Simulation summary

adsorbate-free Ru(0001), band of the skeletal bend at C bonded to O and Ru (mixed with the skeletal bend at Ru bonded to C and 9 Ru; 2 modes per cell) at the reacting site after the step Ni(CO)4 → Ni(CO)3* + CO*, 1.0 nm² per periodic cell by r²SCAN+rVV10 (remark: not checked against measurements; the product may have lower forms) → infrared intensity (per cell, field normal to the surface) 0.0 km/mol
clean Si(001)-2×1, with its top two layers of Ge, band of the Ge-H stretch of GeH bonded to three Ge (one mode per cell) at the reacting site after the step AsH3(g) → AsH2* + H* (at the two atoms of one dimer (bare Ge and bare Ge)), 2.4 nm² per periodic cell by GGA-PBEsol (remark: not checked against measurements; the product may have lower forms) → infrared intensity (per cell, field normal to the surface) 15 km/mol
amorphous InGaZnO4 surface with 6.9 OH groups per nm², band of the Ga-O stretch of OH bonded to Ga (the lower in wavenumber of 2 such; one mode per cell) at the reacting site before the step O-H* + O-AlCl2* → (O)2AlCl* + HCl (earlier: AlCl3 monomer binds at O-H and loses Cl as HCl), 1.2 nm² per periodic cell by GGA-PBEsol (remark: not checked against measurements; one small patch, and a learned potential made the glass; other bonds also changed, which the equation doesn't show; rough, from few k-points) → infrared intensity (per cell, summed over both in-plane directions) 200 km/mol
α-cristobalite SiO2(101) with 4.9 single silanols per nm², band of the antisymmetric deformation of CH3 bonded to Si (4 modes per cell) at the reacting site after the step O-H* + SiMe3(NEt2) → O-SiMe2(NEt2)* + CH4, 1.6 nm² cell by GGA-PBEsol (remark: not checked against measurements; the product may have lower forms) → infrared intensity (per cell, field normal to the surface) 9.2 km/mol
β-Si3N4(0001) with NH2 and NH coverages of 6.0 and 6.0 nm⁻², band of the bend of NH bonded to Mo and N (mixed with the motion of the slab's own bonds; the lower in wavenumber of 2 such; 2 modes per cell) at the reacting site after the step N-MoF5* + N2H4 → N-MoF4(NHNH2)* + HF (earlier: MoF6 binds at N-H and loses F as HF; one surface proton had also moved), 1.5 nm² per periodic cell by rev-vdW-DF2 (remark: not checked against measurements; the product may have lower forms; less sure, as it couples to atoms that were held) → infrared intensity (per cell, field normal to the surface) 18 km/mol
NH2/H-terminated AlN(10-10) (one NH2 on each surface Al, one H on each surface N), band of the bend of NH bonded to three Al (the higher in wavenumber of 2 such; one mode per cell) at the reacting site after the step N-H* + MoO2Cl2 → N-MoO2Cl* + HCl, 0.9 nm² per periodic cell by rev-vdW-DF2 (remark: not checked against measurements; the product may have lower forms) → infrared intensity (per cell, field normal to the surface) 1.9 km/mol
hydroxylated monoclinic HfO2(-111), with 2.3 terminal OH and 2.3 bridging OH per nm², band of the antisymmetric C-H stretch of CH2 bonded to C and Si (mixed with the antisymmetric C-H stretch of CH2 bonded to two C; one mode per cell) at the reacting site after the step O-H* + Si(nPr)Cl3 → O-Si(nPr)Cl2* + HCl, 1.3 nm² cell by GGA-PBEsol (remark: not checked against measurements; the product may have lower forms; rough, from few k-points) → infrared intensity (per cell, summed over both in-plane directions) 11 km/mol
adsorbate-free Ir(111), band of the skeletal bend at N bonded to two C and two Ir (mixed with the rock of CH3 bonded to N; the highest in wavenumber of 3 such; one mode per cell) at the reacting site after the step Ti(NMe2)4 → Ti(NMe2)3* + NMe2*, 1.0 nm² per periodic cell by r²SCAN+rVV10 (remark: not checked against measurements; the product may have lower forms) → infrared intensity (per cell, field normal to the surface) 0.8 km/mol
hydroxyl-covered (0001) face of alpha-Al2O3 with 15.3 bridged OH groups/nm², band of the O-H stretch of OH bonded to Mo (one mode per cell) at the reacting site after the step O-MoCl4* + H2O → O-MoCl3(OH)* + HCl (earlier: MoCl5 binds at O-H and loses Cl as HCl), 1.4 nm² per periodic cell by GGA-PBEsol (remark: not checked against measurements; the product may have lower forms) → infrared intensity (per cell, field normal to the surface) 0.1 km/mol
adsorbate-free Ag(111), band of the antisymmetric C-H stretch of CH3 bonded to Si (6 modes per cell) at the reacting site after the step SiMe3(NMe2) → SiMe3* + NMe2*, 1.2 nm² per periodic cell by rev-vdW-DF2 (remark: not checked against measurements; the product may have lower forms) → infrared intensity (per cell, field normal to the surface) 17 km/mol